Simulation summary

Calculations on trigonal InAgOTe (P3m1) (in the unit cell of YAgOTe) with RPBE yield a density of states within about 0.2 eV of the Fermi level of 0.458 states/eV per atom and a mean Fermi velocity of 4.103 10⁵ m/s.
Calculations on rhombohedral Na2F3 (R-3c) with r2SCAN yield a density of states within about 0.2 eV of the Fermi level of 1.661 states/eV per atom.
Calculations on SnTiMoTe6 (Cm) with LAK (remark: doubtful) yield a density of states within about 0.2 eV of the Fermi level of 0.432 states/eV per atom.
Calculations on tetragonal In (I41/amd) with TPSS yield a density of states within about 0.2 eV of the Fermi level of 0.522 states/eV per atom and a mean Fermi velocity of 13.40 10⁵ m/s.
With LDA, we obtain for hexagonal HfSeTe (P-6m2) (in the unit cell of MoSeTe) a density of states within about 0.2 eV of the Fermi level of 0.703 states/eV per atom.
Calculations on trigonal Pt3SSe5 (P3m1) ((0001) biaxial strain, ε = +3%) with r2SCAN+rVV10 yield a density of states within about 0.2 eV of the Fermi level of 0.182 states/eV per atom.
Calculations on Zr2TlC MAX phase ((11-20) biaxial strain, ε = -1.5%) with PBEsol yield a density of states within about 0.2 eV of the Fermi level of 0.296 states/eV per atom, an energy relative to the unstrained cell of 8.024 meV/atom and a mean in-plane stress, positive in tension of -4.477 GPa.
With r2SCAN, we obtain for monoclinic Al2WMo (C2/m) ((001) biaxial strain, ε = -1%) a density of states within about 0.2 eV of the Fermi level of 0.486 states/eV per atom, a mean Fermi velocity of 6.939 10⁵ m/s, an energy relative to the unstrained cell of 4.104 meV/atom and a mean in-plane stress, positive in tension of -4.335 GPa.
With LDA, we obtain for cubic BiTe (Fm-3m) ((110) biaxial strain, ε = +1%) a density of states within about 0.2 eV of the Fermi level of 0.763 states/eV per atom, an energy relative to the unstrained cell of 0.453 meV/atom and a mean in-plane stress, positive in tension of 0.424 GPa.
With AM05, we obtain for trigonal HfNbCrN3 (P3m1) (-1% strain applied along the [0001] axis) a density of states within about 0.2 eV of the Fermi level of 0.371 states/eV per atom, a spin polarisation near the Fermi level of -7.14 % and a largest spin moment on one atom of 2.134 μB.
With SCAN, we obtain for Pt2Pd2GeSi3 (Pm) (at 15 GPa) a density of states within about 0.2 eV of the Fermi level of 0.221 states/eV per atom.
With PW91, we obtain for InBAsP (Pmm2) a density of states within about 0.2 eV of the Fermi level of 0.259 states/eV per atom.